Calculated properties

Compound, System, Method, Remark, Result
half-monolayer (2×1) phase of O in triply coordinated sites on Mo(110), "O atom (bonded to C and Hf, and to Mo of the surface) of intact adsorbed Hf(OMe)4, at a coverage of 0.89/nm²", r2SCAN+rVV10, -, bond length O-C 1.43 Å; bond length O-Hf 2.11 Å; bond length O-Mo (to the surface) 2.18 Å; height above the adsorbate-free surface's top heavy atom 1.1 Å
surface-hydroxylated m-HfO2(-111) (2.3 OH_t and 2.3 OH_br per nm²), "O atom (bonded to C) of intact adsorbed tricarbonyl(2,3-dimethylbutadiene)ruthenium, at a coverage of 0.76/nm²", r2SCAN+rVV10, -, bond length O-C 1.14 Å; height above the adsorbate-free surface's top heavy atom 4.5 Å
a-InGaZnO4 with OH coverage of 6.9 nm⁻², "O atom (bonded to C and Si; accepting an H bond from O; one of 3 alike) of intact adsorbed Si(OEt)4, at a coverage of 0.86/nm²", r2SCAN+rVV10, "one small patch, and a learned potential made the glass; the surface is metastable, as it has a lower form; partly dissociated, with a bond stretched by over 18%; a bond of the surface opens", bond length O-C 1.42 Å; bond length O-Si 1.74 Å; hydrogen-bond length from H to its acceptor (accepted from O) 1.68 Å; height above the adsorbate-free surface's top heavy atom 1.5 Å
non-crystalline SiO2 carrying 4.1 Si-CH3 terminations per nm² of surface, "O atom (in a molecule with no bond to the surface; bonded to C; one of 6 alike) of intact adsorbed dicobalt hexacarbonyl tert-butylacetylene, at a coverage of 0.69/nm²", r2SCAN+rVV10, "one small patch, and a learned potential made the glass", bond length O-C 1.14 Å; height above the adsorbate-free surface's top heavy atom 0.7 Å
F-terminated Si(100)-(2×1) (one F per dimer atom), "O atom (in C2H4O2; bonded to C, and to Si of the surface) of reacted acetic acid (inserted into a surface Si-Si bond), at a coverage of 0.85/nm²", r2SCAN+rVV10, other products may be lower, bond length O-C 1.43 Å; bond length O-Si (to the surface) 1.64 Å; height above the adsorbate-free surface's top heavy atom -0.5 Å
clean (0001) face of Al2O3 in the alpha phase, "O atom (in C4H10AlO; bonded to C and Al, and to Al of the surface) of reacted AlMe2(OiPr) (split into C4H10AlO (on Al and O) and CH3 (on Al)), at a coverage of 0.73/nm²", r2SCAN+rVV10, other products may be lower, bond length O-C 1.45 Å; bond length O-Al 1.90 Å; bond length O-Al (to the surface) 1.86 Å; height above the adsorbate-free surface's top heavy atom 1.9 Å
bare Ir(111), "O atom (bonded to C, and to 2 Ir of the surface) of intact adsorbed HCHO, coverage 0.98 per nm²", r2SCAN+rVV10, "at best metastable, as a reacted form is lower", bond length O-C 1.42 Å; shortest bond length O-Ir (to the surface) 2.15 Å; longest bond length O-Ir (to the surface) 2.16 Å; height above the adsorbate-free surface's top heavy atom 1.7 Å
bare Ta(110), "O atom (in CO; bonded to C, and to 3 Ta of the surface) of the adsorbed product of the step Ru(dmbd)(CO)3 → Ru(dmbd)(CO)2* + CO* (dmbd = 2,3-dimethylbutadiene), coverage 0.81 per nm²", r2SCAN+rVV10, the product may have lower forms, bond length O-C 1.36 Å; shortest bond length O-Ta (to the surface) 2.26 Å; longest bond length O-Ta (to the surface) 2.32 Å; height above the adsorbate-free surface's top heavy atom 1.5 Å